Computed values

[hybrid DFT (HSE06)] tetragonal (P42/nmc) HfO2 with La on 12.5% of the cation sites and compensating vacancies on 3.12% of the O sites, with the dopants filling adjacent cation planes in turn, normal to the polar phase's a axis, stress-free, Hf28La4O62 cell (remark: not checked against measurements; the tetragonal cell is distorted, and is tetragonal only on average): calculated electronic band gap (counting any defect levels) = 5.86 eV
[r2SCAN on r2SCAN+rVV10 geometries] (111) facet of MgO, hydroxylated to 13.1 bridging OH per nm², C atom (in C5H7O2, which has no bond to the surface; bonded to 3 H and C; one of 2 alike) of reacted acetylacetone (enol) (split into C5H7O2 (with no bond to the surface) and H (on O)), coverage 1.09 per nm² (remark: other products may be lower): initial-state Bader charge of C (no core hole) = 0.04 e, Bader atomic charge q(C) in the core-hole final state, hole charge counted = -1.09 e, Bader electron gain ΔN of the adsorbate in response to core ionization (overestimates the transferred charge) = 0.07
[hybrid DFT (HSE06)] oxygen interstitial close to the amorphous HfO2/amorphous InGa3Zn2O8 interface, 3.1 Å into the amorphous HfO2 from interface 1, bonded to 1 Hf + 2 O at charge +2, bonded to 4 Hf at charge -2 (remark: one site in one model; a metastable level; includes a wider rearrangement of the stack; the defect moves or rebonds away from this site; not converged with the cell's size; its depth differs with its charge; this method missed its lab check): 0/-1 CTL referenced to the VBM of amorphous InGa3Zn2O8 = 2.32 eV, (0/-1) charge transition level below the CBM of amorphous InGa3Zn2O8 = 0.54 eV, 0/-1 CTL referenced to the VBM of amorphous HfO2 = 1.80 eV, (0/-1) charge transition level below the CBM of amorphous HfO2 = 3.76 eV, -1/-2 CTL referenced to the VBM of amorphous InGa3Zn2O8 = 1.95 eV, (-1/-2) charge transition level below the CBM of amorphous InGa3Zn2O8 = 0.91 eV
[PBEsol on r2SCAN+rVV10 geometries] shorted ferroelectric capacitor with P4mm PbTiO3(001) meeting the terminal Co plane of CoAl(001) at both interfaces, 16 cation planes thick, ending in TiO2 below and PbO above, CsCl-type CoAl strained to fit the film, abrupt single-domain model, polarized away from the top interface (remark: not checked against measurements; sensitive to spin; carriers spilled into the film in r2SCAN+rVV10, so barriers and fields reflect a pinned band edge, not the interface): internal electric field along the film normal (positive along the polarization) = -2.9 MV/cm